Within harmonic transition-state theory on r2SCAN+rVV10//rev-vdW-DF2, the reaction H2O* → OH* + H* on Mo(110) precovered with 12.5 CO per nm² (1.12 nm² cell) (remark: the same calculation in rev-vdW-DF2 missed its lab check on clean surfaces' barriers; any barrier to entering the layer is left out) is found to have a log10 of the reaction probability per collision from the gas (300 °C, if the layer doesn't block it) of -0.6.
Within harmonic transition-state theory on optB88-vdW//rev-vdW-DF2, HCOOH* → HCOO* + H* on Rh(211) at a MeCp precoverage of 1.7 nm⁻² (simulation cell of 1.78 nm² in the surface plane) (remark: the same calculation in rev-vdW-DF2 missed its lab check on clean surfaces' barriers; the layer has a lower arrangement that the search missed; any barrier to entering the layer is left out) is found to have a log10 of the reaction probability per collision from the gas (300 °C, if the layer doesn't block it) of 0.0.
dissociation of adsorbed Ru(dmbd)(CO)3 into adsorbed Ru(CH3C(CH2)C(CH2)CH2)(CO)3 and adsorbed H on Ru(10-15) carrying 5.9 preadsorbed NH per nm² (1.69 nm² cell, dmbd: 2,3-dimethylbutadiene) was studied in harmonic transition-state theory on optB88-vdW//rev-vdW-DF2 (remark: the same calculation in rev-vdW-DF2 missed its lab check on clean surfaces' barriers; the barrier may be far too high, as the path may not begin at the reactant's lowest pose; the layer rearranges into a higher form than its reference, and a lower one may exist; the search may have missed a lower arrangement of the layer; may be too fast, as any rise to the separated fragments isn't counted; further bonds break past the saddle), where its log10 of the reaction probability per collision from the gas (300 °C, if the layer doesn't block it) equals 0.0.
Within harmonic transition-state theory on rev-vdW-DF2, HI* → H* + I* on PF3-precovered Ir(111) (2.9 PF3/nm²) (simulation cell of 1.03 nm² in the surface plane) (remark: this method missed its lab check on clean surfaces' barriers; any barrier to entering the layer is left out; the saddle is mainly another motion than the bond's breaking) is found to have a log10 of the reaction probability per collision from the gas (300 °C, if the layer doesn't block it) of 0.0.